First-principles data

| Formula | Space group | Case | Method | Remark | Result | experiment |
|---|---|---|---|---|---|---|
| tetragonal TlSe | I4/mcm | - | rev-vdW-DF2 | - | calculated electronic band gap 0.0 eV | band gap = 0.74 eV (298 K) |
| AlB₅O | C2/m | - | SCAN | - | calculated electronic band gap 0.9 eV | - |
| CaMgGe | F4̄3m | - | GGA-PBE | - | minimum optical phonon frequency ω_min at the Γ point (imaginary modes negative) 199.0 cm⁻¹ | - |
| B2 LiHg | - | - | DFT-LDA | - | near-Fermi-level density of states (DOS, window half-width ≈ 0.4 eV) 0.316 states/eV per atom | - |
| PtSn4-type IrSn₄ | - | (110) surface, 11.3 Å slab | RPBE | - | work function 4.0 eV | - |
| In₃Al₂P₃As₂ | R3m | - | MACE-MPA-0 (machine-learned potential) | - | C44 23.80 GPa | - |
| thallium metavanadate | Pbcm | (010) surface, 16.4 Å slab | r2SCANh | - | ionization energy 7.7 eV | - |
| LiMnAs | P4/nmm | - | GGA-PBEsol | not the ground state | magnetic moment 0.5 μB/atom | - |
| Mo₃B₂ | P4/mbm | neutral vacant Mo site (Va_{Mo}) (12-fold site), supercell of 30 atoms, under molybdenum-rich conditions | PET-OMAD-S (machine-learned potential) | - | E_f 1.7 eV | - |
| GeSi₂N₄ | Cc | neutral vacant Si site (Va_{Si}) (site 1 of 2), calculated in a cell of 28 atoms | DFT-LDA | - | M_tot per cell 4 μB; largest atomic spin magnetic moment 0.639 μB | - |
| zinc-blende AlP | F-43m | neutral P vacancy, 54-atom cell | r2SCAN+D3(BJ) | - | largest atomic spin magnetic moment 0.054 μB | - |
| CsLuS₂ | R3̄m | (112̄0) surface, 4.0 Å slab | GGA-PBE | - | ionization energy 5.0 eV | - |
| T′-lanthanum cuprate | - | - | PBEsol+D3(BJ) | doubtful | near-Fermi-level density of states (DOS, window half-width ≈ 0.2 eV) 0.167 states/eV per atom | - |
| gold | Im3̄m | (110) surface, 4.6 Å slab | PBE+D3(BJ) | doubtful: it includes the strain energy of another functional's geometry | specific surface energy 1.4 J/m2 | Au (fcc, Fm-3m): mean surface energy = 1.4 J/m² |
| Sb₃AsO₆ | P2₁ | - | PBE+D3(BJ) | doubtful | atomic volume 17 Å³/atom | - |
| Fe2P-type barium iodide | - | Se on the I site (Se_{I}) (4-fold site), Se doping level: 16.7% | WC | - | M_tot per cell 1 μB; largest atomic spin magnetic moment 0.456 μB | - |
| zinc-blende germanium carbide | - | - | GGA-PBE | - | atomic volume 12 Å³/atom | - |
| Ti₂Ga | - | (101̄0)-oriented slab, ~8 Å thick, outermost Ga replaced by Tl | r²SCAN | - | calculated electronic band gap 0.0 eV | - |
| Hf2Mo2CN | Cmmm | (100) surface, 13.9 Å film | GGA-PBEsol | - | work function 3.7 eV | - |
| GaAl₃As₂SbP | Pm | Cd on the Ga site (Cd_{Ga}), sublattice concentration 1/4 | GGA-PBE | - | substitutional energy 0.9 eV | - |
| Ga₂TeSe | P3m1 | - | PBE+D3(BJ) | - | atomic volume 27 Å³/atom | - |
| La₂BiO₂ | I4/mmm | neutral H in an interstitial position (Hᵢ), pure-element reservoirs, 25-atom supercell | SCAN | doubtful: it includes the strain energy of another functional's geometry | E_f 0.4 eV | - |
| bixbyite In2O3 | Ia-3 | - | r²SCAN | - | formation energy -1.8 eV atom⁻¹ | formation enthalpy = -930.9 kJ/mol (298 K) |
| In₄Ga₃P₆As | Cm | Pb on the In site (Pb_{In}) (site 3 of 4), Pb doping level: 25% | GGA-PBEsol | - | unit cell dimension a 17.77 angstrom; length of lattice vector b 4.037 angstrom; c 10.13 angstrom; mean dopant–neighbour distance over the 4 closest atoms 2.702 angstrom; atomic volume change ΔΩ/Ω_0 3.141 % | - |